First-principles data

Ba6 Cd7 Ge30 K2 Sn9 (space group R3) by r2SCAN+rVV10 => calculated band gap 0.48 eV
copper oxide Cu$_3$O$_4$ (space group P4/mnc) by r2SCAN+U => calculated band gap 0.86 eV